Sn3Si5 [R3m], at 4 GPa / DFT (r2SCAN) / theoretical smallest direct gap: 0.320 eV
Fe₄TiSi₃ [P4/mmm, No. 123] / HISS / theoretical smallest direct gap: 1.736 eV / shear modulus (Hill average): 204.2 GPa / Young's modulus (Hill average): 499.1 GPa / elastic constant C11: 568.9 GPa / elastic constant C12: 176.4 GPa / elastic constant C13: 151.6 GPa
Ag2HfP2 [P-3m1] / hybrid DFT (HSE06) (remark: doubtful) / theoretical smallest direct gap: 0.396 eV
InAl₂N₃ [P3m1, No. 156], -1% uniaxial strain along [0001] / GLLB-SC / theoretical smallest direct gap: 2.463 eV